First-principles data

Formula, Case, Functional, Remark, Result
diamond (C), defect pair of a Sn substitutional and a P substitutional, hybrid DFT (HSE06), P_C–Sn_C(-1) may not be converged, transition level above valence band (+1/-1) 4.21 eV; transition level below conduction band (+1/-1) 1.09 eV
O1 Zn1, defect pair of an In substitutional on Zn and an In substitutional on Zn, hybrid DFT (HSE06), -, binding energy (positive if they attract) (In_Zn(+1) + In_Zn(+1) → In_Zn–In_Zn(+2)) -0.50 eV